DFT results

* transition state for diffusion of F into the Al-terminated γ-TiAl(110) surface, indices of the four-atom cell, the most weakly bound atom of an adsorbed layer of 10.2 F atoms/nm² (7 per cell), with the others left on the surface, between its most stable site on the surface and that up to 2.15 Å deep: rev-vdW-DF2 (remark: rough, as the saddle is mainly a motion of other atoms) frozen-host vibration frequency of the fluorine atom for the softer of its two modes transverse to the path 248 cm-1, higher frequency of the two F modes orthogonal to the reaction coordinate in a rigid host 423 cm-1
* saddle point for F diffusing into the Si-terminated tetragonal MoSi2(112) surface, F overlayer of areal density 4.8 nm⁻² (4 atoms per cell), most weakly held atom between its optimal sites on the surface and no more than 2.15 Å beneath it, remainder left adsorbed: rev-vdW-DF2 (remark: the highest saddle may be that of a move along the surface; the saddle leads to a state with a displaced host atom) frozen-host vibration frequency of the fluorine atom for the softer of its two modes transverse to the path 53 cm-1, higher frequency of the two F modes orthogonal to the reaction coordinate in a rigid host 418 cm-1